First-principles data

1. Cl on O's site in amorphous In-Ga-Zn oxide (In:Ga:Zn = 5:1:6), charge +1, as a chloride ion, with Cl bonded to Zn at 2.38 Å, Zn at 2.44 Å, Zn at 2.44 Å: DFT-r2SCAN (remark: a learned potential made the glass) highest harmonic frequency from a partial Hessian of the defect atoms only 227 cm^-1, Bader charge of that Cl -0.65 e
2. fluorine-on-oxygen substitutional defect in InGaZnO4 (amorphous, low density, 4.75 g/cm³), +1 charge state, F as fluoride coordinated to Ga (1.87 Å) and Zn (2.24 Å): DFT-r2SCAN (remark: a learned potential made the glass) highest harmonic frequency from a partial Hessian of the defect atoms only 406 cm^-1, Bader charge of that F -0.80 e